First-principles data

Q: What does HISS give for oxygen vacancy in amorphous In–Ga–O (In:Ga = 3:1) (180-atom cell, configuration 3, Fermi energy at the conduction band edge, ½O2 reference) (remark: a learned potential made the glass; not checked against measurements)?
A: The lowest formation energy plus long-range migration barrier (charge +2) is 3.95 eV.

Q: What does GGA-PBEsol give for AlN in P63mc (wurtzite structure, in compression along [0001], other stresses relaxed)?
A: The true compressive stress (at 0.8% compressive strain) is 2.45 GPa, the true compressive stress (at 2% compressive strain) is 5.86 GPa, the true compressive stress (at 4% compressive strain) is 10.8 GPa, the true compressive stress (at 6% compressive strain) is 14.2 GPa, the true compressive stress (at 8% compressive strain) is 15.4 GPa and the true compressive stress (at 9% compressive strain) is 15.2 GPa.